Calculated properties

Formula & Case & Functional & Remark & Initial-state O 1s core-level shift vs. O bonded to H and O in gas-phase H2O2 [eV] \\
\hline
amorphous HfO2 with 6.7 F atoms/nm² & O atom (bonded to H and O, and to Hf of the surface; donating an H bond to F; one of 2 alike) of intact adsorbed H2O2, adsorbate coverage of 0.84 per nm² & r2SCAN ΔSCF on r2SCAN+rVV10 geometries & not checked against measurements; one small patch, and a learned potential made the glass; the surface is metastable, as it has a lower form; a bond of the surface opens & 2.18 \\